DFT results

According to HSE06 hybrid DFT, selenate jarosite RbFe<sub>3</sub>Se<sub>2</sub>O<sub>14</sub>H<sub>6</sub> has a calculated least direct gap of 3.46 eV.
When OsP4 (P21/c) is measured, the band gap is 0.4 eV (r, CdP4 type, powder, 300 to 500 K, thermal gap, twice the resistivity activation energy, resistivity vs temperature). When OsP4 (h, triclinic, P-1) is measured, the band gap is 0.6 eV (powder, 450 to 500 K, thermal gap, twice the resistivity activation energy, resistivity vs temperature). According to HSE06 hybrid DFT, alpha-OsP4 (space group P21/c) has a calculated least direct gap of 1.71 eV, a calculated band gap with spin-orbit coupling of 1.25 eV and a calculated least direct gap with spin-orbit coupling of 1.59 eV.
At the HSE06 hybrid DFT level, BiNpO<sub>4</sub> (bismuth neptunium oxide) (space group P4/mmm) shows a calculated least direct gap of 1.15 eV.
At the HSE06 hybrid DFT level, K<sub>3</sub>NpPu<sub>3</sub>Te<sub>8</sub> (potassium neptunium plutonium telluride) (space group R-3m) shows a calculated least direct gap of 1.74 eV.
According to r2SCAN+U+rVV10, AgCuF<sub>5</sub> (silver copper fluoride) (space group C2/m) has a calculated least direct gap of 0.26 eV.
According to HSE06 hybrid DFT, Na<sub>2</sub>LiAlSb<sub>2</sub> (sodium lithium aluminum antimonide) (space group Ibam) has a calculated least direct gap of 1.36 eV, a calculated band gap with spin-orbit coupling of 0.88 eV and a calculated least direct gap with spin-orbit coupling of 1.21 eV.
According to r2SCAN+U, CrVO<sub>3</sub> (chromium vanadium oxide) (space group P1) has a calculated least direct gap of 1.13 eV.
At the HSE06 hybrid DFT level, Fe<sub>5</sub>Ge<sub>3</sub>O<sub>12</sub> (space group Fdd2) shows a calculated least direct gap of 1.60 eV.